First-principles data

[r²SCAN+rVV10] Rb4SnSeCl4 [P21/m]: average volume per atom = 34.0 A^3/atom
[r²SCAN+rVV10] monoclinic thorium titanate [C2/m, no. 12]: total magnetic moment per atom = 0.00 μB per atom
[HSEsol] rhombohedral silver antimony ditelluride: total magnetic moment per atom = 0.00 μB per atom
[HSE06] orthorhombic BaSrCrF6 [Pmmm, no. 47]: average volume per atom = 21.0 A^3/atom
[HSE06] YAlSe3 [Pnma]: computed minimum direct band gap = 2.93 eV
[r²SCAN+U] orthorhombic K5V10O4F17 [Cmm2, no. 35]: total magnetic moment per atom = 0.00 μB per atom
[PBE] trigonal BeTiN2 [P3m1, no. 156]: density ρ = 3.94 g/cc, cohesive energy = 6.10 eV atom⁻¹
[r2SCAN] tetragonal GdBi2 [P4/nmm, no. 129]: ΔH_f = -0.59 eV atom⁻¹